With HSE06, we obtain for C replacing N in β-Si3N4 (charge 0, spin 1/2, on the N site with 3 Si at a mean 1.73 Å, about C3h symmetry, nucleus: N with 3 Si at 1.74 Å, 2.84 Å from the atom with the most spin, mean of 2 alike) a l = 1 component of the spin population in the atom's PAW sphere of 0.043 electrons.
Calculations on a N–Cu defect pair (N_O–Cu_i) in α-quartz SiO2 (P3221) (charge +2, spin 1, about C1 symmetry, nucleus: O with 2 Si at 1.64 to 1.66 Å, 2.52 Å from the atom with the most spin) with HSE06 yield a l = 1 component of the spin population in the atom's PAW sphere of 0.045 electrons.
Calculations on a vacancy–vacancy defect pair (V_Hf–V_O) in monoclinic HfO2 (charge -1, spin 1/2, on the O site with 3 Hf at a mean 2.08 Å, about C1 symmetry, nucleus: O with 2 Hf at 1.93 to 1.98 Å, 2.79 Å from the atom with the most spin) with HSE06 (remark: this charge is never the stable one) yield a l = 1 component of the spin population in the atom's PAW sphere of 0.027 electrons.
With HSE06, we obtain for C on O's site next to a vacancy of O in alpha-Al2O3 (R-3c) (charge +1, spin 1/2, about C1 symmetry, nucleus: O with 4 Al at 1.86 to 1.99 Å, 2.67 Å from the atom with the most spin) a l = 1 component of the spin population in the atom's PAW sphere of 0.024 electrons.